Calculated properties

Crystal & Symmetry & Functional & Resistivity times mean free path along worst axis [×10⁻¹⁶ Ω m²] & Spin polarisation of current [%] \\
\hline
Sc$_{6}$IrAs$_{2}$ & P$\bar{6}$2m, No. 189 & DFT (r2SCAN) & 66.1 & 39 \\